According to PBEsol on HSE06 geometries, the W_Hf defect in ordered Hf0.5Zr0.5O2 in Pc, #7 (polar orthorhombic phase, Hf and Zr in alternate (001) planes, charge -1, spin 3/2, about C1 symmetry, nucleus: O with 1 Zr at 2.11 Å, 1 Hf at 2.12 Å and 1 W at 2.13 Å, 2.13 Å from the atom with the most spin) (remark: the sign means little, as η is near 1) has an e²qQ/h for ¹⁷O of 1.89 MHz. According to r2SCAN on HSE06 geometries, Ge on Zr's site next to N on O's site in monoclinic ZrO2 in P21/c (charge 0, spin 1/2, on the O site with 3 Zr at a mean 2.09 Å, about C1 symmetry, nucleus: O with 3 Zr at 2.05 to 2.17 Å, 2.81 Å from the atom with the most spin) (remark: this charge is never the stable one) has an e²qQ/h for ¹⁷O of 0.65 MHz and a ∫(ρ↑ − ρ↓) dV over the atom's Voronoi cell of 0.035 electrons. According to HSE06, the Ca_Hf defect in monoclinic HfO2 (charge -1, spin 1/2, about C1 symmetry, nucleus: O with 3 Hf at 2.04 to 2.19 Å, 2.74 Å from the atom with the most spin) (remark: this charge is never the stable one; the sign means little, as η is near 1) has an e²qQ/h for ¹⁷O of -1.42 MHz and an asymmetry parameter η of 0.98. According to r2SCAN on HSE06 geometries, Cd on Si's site in α-quartz SiO2 in P3221 (charge +1, spin 3/2, about C1 symmetry, nucleus: O with 1 Si at 1.67 Å and 1 Cd at 2.36 Å, 2.78 Å from the atom with the most spin, mean of 2 alike) (remark: a lower, rearranged state exists) has an e²qQ/h for ¹⁷O of -13.2 MHz and a ∫(ρ↑ − ρ↓) dV over the atom's Voronoi cell of 0.812 electrons. According to r2SCAN on HSE06 geometries, the Tc_Ti defect in rutile TiO2 (charge -1, spin 1, about D2h symmetry, nucleus: O with 2 Ti at 1.87 to 1.94 Å and 1 Tc at 2.05 Å, 2.05 Å from the atom with the most spin, mean of 4 alike) has an e²qQ/h for ¹⁷O of -2.57 MHz and a ∫(ρ↑ − ρ↓) dV over the atom's Voronoi cell of 0.042 electrons. At the r2SCAN on HSE06 geometries level, the (H_i–Al_Mg) defect complex in rock-salt MgO (charge +1, spin 1/2, about Cs symmetry, nucleus: O with 1 H at 1.97 Å and 6 Mg at 2.06 to 2.18 Å, 1.97 Å from the atom with the most spin) (remark: this charge is never the stable one) shows an e²qQ/h for ¹⁷O of -0.37 MHz and a ∫(ρ↑ − ρ↓) dV over the atom's Voronoi cell of 0.099 electrons. According to r2SCAN on HSE06 geometries, the (Ga_Al–Ga_Al) defect complex in α-Al2O3 in R-3c, #167 (charge +1, spin 1/2, about C1 symmetry, nucleus: O with 3 Al at 1.85 to 2.01 Å and 1 Ga at 1.89 Å, 2.89 Å from the atom with the most spin) has an e²qQ/h for ¹⁷O of -2.97 MHz and a ∫(ρ↑ − ρ↓) dV over the atom's Voronoi cell of 0.026 electrons. At the r2SCAN on HSE06 geometries level, the (V_O–F_O) defect complex in tetragonal GeO2 (charge 0, spin 1/2, about C2v symmetry, nucleus: O with 3 Ge at 1.87 to 1.92 Å, 3.48 Å from the atom with the most spin, mean of 4 alike) shows an e²qQ/h for ¹⁷O of 7.79 MHz and a ∫(ρ↑ − ρ↓) dV over the atom's Voronoi cell of 0.001 electrons.